First-principles data

RPBE run on Co_Ir at the IrAl(110)/α-quartz SiO2(0001) coincidence interface with O-terminated SiO2, solute coverage 1 atom per 1.27 nm², 10:6 coincidence cell, 0° rotation, SiO2 strained 1.4% and -0.6% (remark: not checked against measurements; an idealized interface, with no sites tried inside the SiO2; the partner has distorted) finished: E_seg,min (from a substitutional site in bulk IrAl, negative if bound) = -0.84 eV
r²SCAN run on Cl-for-Al substitution at the CSL interface of IrAl(110) and WC-type TaN(0001) (Ta-terminated), solute coverage 1 atom per 1.14 nm², 9:16 coincidence cell, 5.9° rotation, TaN strained -0.4% and -4.2% (remark: not checked against measurements; an idealized interface, with no sites tried inside the TaN) finished: E_seg,min (from a substitutional site in bulk IrAl, negative if bound) = -2.15 eV
r²SCAN run on substitutional Mo on the Al site at the Σ3 (112)[1-10] symmetric tilt grain boundary of CsCl-type IrAl, substitutional at the most compressed Al site, one solute per 0.88 nm² (remark: not checked against measurements) finished: segregation energy relative to a substitutional site in bulk IrAl (negative = favorable segregation) = -0.25 eV